DFT results

According to PET-MAD-S 1.6 (machine-learned potential), Cd2HgZn2S5 (R3m) has a formation enthalpy of -0.75 eV atom⁻¹.
According to MACE-MPA-0 (machine-learned potential), Ga4Al2P3Sb2As (#8) has a formation enthalpy of -0.34 eV atom⁻¹.
At the DFT-r2SCAN level, Sn2SiGeO8 (#1) shows a formation enthalpy of -1.90 eV atom⁻¹.
According to MACE-MPA-0 (machine-learned potential), Sn2GeSeTe2 (#156) has a formation enthalpy of -0.27 eV atom⁻¹.
At the SevenNet-l3i5+D3(BJ) (machine-learned potential) level, β-quartz-type beryllium fluoride shows a formation enthalpy of -3.26 eV atom⁻¹. Experimentally, BeF2 (phase not stated) has a formation enthalpy of -1026.8 kJ/mol (298 K).
At the DFT-PBE level, CdFeO2 (#166) shows a formation enthalpy of -0.87 eV atom⁻¹.
At the DFT-r2SCAN level, Sc3Al2N5 (C2/m) (remark: doubtful: it includes the strain energy of another functional's geometry) shows a formation enthalpy of -1.81 eV atom⁻¹.
According to RPBE, TiNbGe2 (#65) (remark: doubtful: it includes the strain energy of another functional's geometry) has a formation enthalpy of -0.25 eV atom⁻¹.
At the DFT-PBE level, HZO (#65) shows a formation enthalpy of -3.43 eV atom⁻¹.
At the MACE-MPA-0+D3(BJ) (machine-learned potential) level, portlandite CaH2O2 shows a formation enthalpy of -2.11 eV atom⁻¹. As measured, it has a formation enthalpy of -986.09 kJ/mol (portlandite, 298 K).
At the DFT (LDA) level, Mg10CdPb (#189) (remark: doubtful: it includes the strain energy of another functional's geometry) shows a formation enthalpy of -0.05 eV atom⁻¹.
At the PBE+D3(BJ) level, MgHgI4 (#11) shows a formation enthalpy of -0.92 eV atom⁻¹.
At the DFT-PBEsol level, RbBiO2 (C2/c) (remark: doubtful: it includes the strain energy of another functional's geometry) shows a formation enthalpy of -1.32 eV atom⁻¹.
At the DFT-r2SCAN level, Cr2MoSi (#40) (remark: doubtful: it includes the strain energy of another functional's geometry) shows a formation enthalpy of -0.14 eV atom⁻¹.
At the DFT-PBEsol level, CoNiGeSi (#26) shows a formation enthalpy of -0.48 eV atom⁻¹.
According to DFT-r2SCAN, Ge3Si5 (#8) (remark: doubtful: it includes the strain energy of another functional's geometry) has a formation enthalpy of 0.01 eV atom⁻¹.
At the DFT-r2SCAN level, PtAgCuZn (#25) shows a formation enthalpy of -0.13 eV atom⁻¹.
According to DFT (LDA), Y2BiO2 (#139) (remark: doubtful: it includes the strain energy of another functional's geometry) has a formation enthalpy of -2.99 eV atom⁻¹.
At the DFT-PBEsol level, HfGe2Si3N8 (#8) (remark: doubtful: it includes the strain energy of another functional's geometry) shows a formation enthalpy of -0.76 eV atom⁻¹.
At the MACE-MPA-0+D3(BJ) (machine-learned potential) level, Hf2ZrTi2S10 (#5) shows a formation enthalpy of -1.55 eV atom⁻¹.
At the DFT-r2SCAN level, AlGa3H12 (#166) shows a formation enthalpy of 0.16 eV atom⁻¹.
At the PBE+D3(BJ) level, Cu2WS2Se2 (#35) shows a formation enthalpy of -0.34 eV atom⁻¹.
According to MACE-MPA-0 (machine-learned potential), InGaNSb (#160) has a formation enthalpy of 0.09 eV atom⁻¹.
At the revPBE level, TaNbC2 (#166) (remark: doubtful: it includes the strain energy of another functional's geometry) shows a formation enthalpy of -0.65 eV atom⁻¹.